First-principles data

According to HSE06-D3(BJ)//r2SCAN+rVV10, the etch step F2(g) → F (on 1 O and 1 Zr) + F (on 1 Zr), with the surface's Zr-O parted (F2 breaking its F-F bond) on bare m-ZrO$_2$($\bar{1}$11) (supercell cross-section 1.33 nm²) (remark: not checked against measurements) has an E$_{rxn}$ (product minus isolated reactants) of -2.31 eV.
At the r2SCAN+rVV10//rev-vdW-DF2 level, CH$_2$C(O)CHCCH* → CH$_2$CCHCCH* + O* on Al-precovered Al/Ir-terminated IrAl(110) (11.7 Al/nm²) (cell cross-section 1.02 nm^2) (remark: not checked against measurements; the surface itself rearranges; an adsorbed state may be short-lived) shows an energy change of the surface reaction, each species adsorbed on its own of -0.76 eV.
According to optB88-vdW//rev-vdW-DF2, NH$_3$* → NH$_2$* + H* on Rh(111) with 1.3 hfac ligands per nm² preadsorbed (1.57 nm² cell, hfac: hexafluoroacetylacetonate) (remark: not checked against measurements) has an energy change of the surface reaction, each species adsorbed on its own of 0.52 eV.
At the PBE0-D3(BJ) on r2SCAN+rVV10 geometries level, the reaction Si-N + HCl → Si-Cl + H-N of one molecule with one Si-N bond in amorphous Si$_4$O$_5$N$_2$ network (lowest among the bonds of this kind examined) (remark: the same calculation in r2SCAN+rVV10 missed its lab check on reaction energies; a learned potential made the glass) shows a reaction energy relative to the gas-phase molecule and the pristine glass (negative = exothermic) of -1.79 eV.
At the RPBE//rev-vdW-DF2 level, the reaction of adsorbed TiF₄ with adsorbed SiI₃ to adsorbed TiF₃ and adsorbed SiFI₃ on Si/Ti-terminated C54-TiSi₂(131) (axes a < b < c) (remark: this method puts whole depositions too far uphill; an adsorbate has partly split; close to its periodic image, so may depend on the cell's size) shows an energy change of the surface reaction, each species adsorbed on its own of 0.24 eV.
According to optB88-vdW//rev-vdW-DF2, the I-transfer step SiI$_2$N(C(CH$_3$)(NCH(CH$_3$)$_2$))(CH(CH$_3$)$_2$)* → SiIN(C(CH$_3$)(NCH(CH$_3$)$_2$))(CH(CH$_3$)$_2$)* + I* on the Ni/Si-terminated NiSi(010) surface (axes b < a < c) (remark: not checked against measurements) has an energy change of the surface reaction, each species adsorbed on its own of -0.61 eV.
According to r2SCAN+rVV10, the reaction N (adatom) + Si (top layer) → N (top layer) + Si (adatom) (an adatom's exchange into the top layer) on bare Si$_{0.75}$Ge$_{0.25}$(001)-2×1 surface, epitaxially strained to silicon (−1.0%) (periodic surface cell, 2.36 nm²) (remark: not checked against measurements; one random arrangement of the alloy) has a reaction energy ΔE of 0.78 eV and a ΔE$_r$ to the product at the lowest-energy site found of 0.52 eV.
According to optB88-vdW//rev-vdW-DF2, SiH$_2$I$_2$* → SiH$_2$I* + I* on δ-Ni$_2$Si(100) (axes b < a < c), Ni termination, 22.9 Ni per nm² precoverage (cell cross-section 1.05 nm^2) (remark: not checked against measurements; it may split as it lands; an adsorbed state may be short-lived) has an energy change of the surface reaction, each species adsorbed on its own of -2.40 eV.